Computed values

We ran r2SCAN+SOC on Sn3Sb2As (No. 139) and found that its N(E) within ~0.2 eV of EF is 0.398 states/eV per atom.

We ran DFT (LDA) on the VZrCN(11-20) surface (No. 166) (thickness t = 4.6 Å) and found that its N(E) within ~0.2 eV of EF is 0.476 states/eV per atom.

When the Fe3Ir8(100) surface (No. 12) (thickness t = 4.1 Å) is calculated with DFT-PBEsol, the N(E) within ~0.2 eV of EF is 1.508 states/eV per atom, the spin polarization P close to the Fermi level is 5.67 % and the highest spin magnetic moment among all atomic sites is 2.605 μ_B.

When the (11-20) surface of HfAgZn (P-6m2) (4.5 Å film) is calculated with DFT-r2SCAN, the N(E) within ~0.2 eV of EF is 0.675 states/eV per atom.

When the CoPd2(001) surface (No. 12) (thickness t = 11.9 Å) is calculated with HSE03, the N(E) within ~0.2 eV of EF is 0.295 states/eV per atom, the spin polarization P close to the Fermi level is -27.27 % and the highest spin magnetic moment among all atomic sites is 2.447 μ_B.

We ran DFT-HSE06 on RuPt (P4/nmm) and found that its N(E) within ~0.2 eV of EF is 0.639 states/eV per atom and its Fermi velocity averaged over the Fermi surface is 6.995 10⁵ m/s.

We ran r2SCAN+rVV10 on the (001) surface of YbNi4As2 (P42/mnm) (9.2 Å film) and found that its N(E) within ~0.2 eV of EF is 1.257 states/eV per atom.

When the RhPtNi2(110) surface (No. 99) (thickness t = 3.8 Å) is calculated with vdW-DF2, the N(E) within ~0.2 eV of EF is 2.046 states/eV per atom, the spin polarization P close to the Fermi level is -24.64 % and the highest spin magnetic moment among all atomic sites is 0.659 μ_B.

We ran DFT-HSE06 on the Pd2Ni(001) surface (No. 12) (thickness t = 11.6 Å) and found that its N(E) within ~0.2 eV of EF is 0.291 states/eV per atom, its spin polarization P close to the Fermi level is -29.97 % and its highest spin magnetic moment among all atomic sites is 1.433 μ_B.

We ran DFT (LDA) on the Y3RuIn3Ge2(10-10) surface (No. 189) (thickness t = 18.8 Å) and found that its N(E) within ~0.2 eV of EF is 0.540 states/eV per atom.

When Ta2WMo6 (No. 12) is calculated with DFT-r2SCAN, the N(E) within ~0.2 eV of EF is 0.465 states/eV per atom.

We ran HISS on the Hf2Au2In(101) surface (No. 136) (thickness t = 10.2 Å) and found that its N(E) within ~0.2 eV of EF is 0.410 states/eV per atom.

When the Ti2V2GaS8(110) surface (No. 44) (thickness t = 14.5 Å) is calculated with DFT-PBEsol, the N(E) within ~0.2 eV of EF is 0.409 states/eV per atom, the spin polarization P close to the Fermi level is -1.81 % and the highest spin magnetic moment among all atomic sites is 1.238 μ_B.

When the Nb2V3Al(10-10) surface (No. 194) (thickness t = 12.7 Å) is calculated with SG4, the N(E) within ~0.2 eV of EF is 1.177 states/eV per atom.

When a (100) thin film of ScHf2Zn9 (~8 Å thick, indexed on the ordered crystal's axes, outermost Zn replaced by Ga) is calculated with DFT-HSE06, the N(E) within ~0.2 eV of EF is 0.576 states/eV per atom.

When the (11-20) surface of SrNbO3 (R-3c) (11.4 Å film) is calculated with BEEF-vdW, the N(E) within ~0.2 eV of EF is 0.394 states/eV per atom.